When B at the C position in 3C-SiC [F-43m] (3C polytype, charge 0, spin 1/2, about C1 symmetry, nucleus: Si with 3 C at 1.87 to 1.88 Å and 1 B at 2.02 Å, 2.02 Å from the atom with the most spin) is calculated with r2SCAN on HSE06 geometries, the atomic spin population (Voronoi partitioning) is 0.107 electrons. When Ru on Hf's site in monoclinic HfO2 [P21/c] (charge +1, spin 3/2, about C1 symmetry, nucleus: Ru with 6 O at 1.87 to 2.06 Å, part of the defect and with the most spin) is calculated with r2SCAN on HSE06 geometries, the atomic spin population (Voronoi partitioning) is 2.068 electrons. When interstitial Sc in diamond cubic Si [Fd-3m] (charge 0, spin 3/2, about Td symmetry, nucleus: Si with 4 Si at 2.35 to 2.36 Å, 8.06 Å from the atom with the most spin, mean of 24 alike) is calculated with r2SCAN on HSE06 geometries (remark: the ground state is unsure; sensitive to the k-mesh), the atomic spin population (Voronoi partitioning) is 0.007 electrons. We ran HSE06 on the P–P complex (P_{Si}–P_{Si}) in beta-Si3N4 (charge -1, spin 1/2, about C1 symmetry, nucleus: Si with 4 N at 1.73 to 1.76 Å, 2.99 Å from the atom with the most spin) (remark: this charge is never the stable one) and found that its atomic spin population (Voronoi partitioning) is 0.007 electrons, its s-orbital spin population in the atom's PAW sphere is 0.004 electrons, its site-projected net spin of p character (PAW sphere) is 0.003 electrons and its N_d↑ − N_d↓ in the atom's PAW sphere is 0.001 electrons. When the Ge–vacancy complex (Ge_{Si}–v_{O}) in alpha-quartz SiO2 [P3_221] (charge +1, spin 1/2, about C1 symmetry, nucleus: Si with 4 O at 1.61 to 1.62 Å, 3.2 Å from the atom with the most spin) is calculated with PBEsol on HSE06 geometries (remark: this charge is never the stable one), the atomic spin population (Voronoi partitioning) is 0.008 electrons.